DFT results

iridium silver bismuth oxide IrAgBi$_{2}$O$_{8}$ in P2/m
functional: vdW-DF3-opt2
density of states within about 0.4 eV of the Fermi level: 0.459 states/eV per atom

intermetallic TiWCo$_{8}$Al$_{2}$ in P3m1, neutral Co on the Al site (next to 3 Al, 12 Co and 1 Ti), 36-atom supercell
functional: DFT-PBEsol
density of states within about 0.4 eV of the Fermi level: 1.300 states/eV per atom
spin polarisation near the Fermi level: -13.16 %
net spin moment of the cell: 11.45 μB
largest spin moment on one atom: 1.313 μB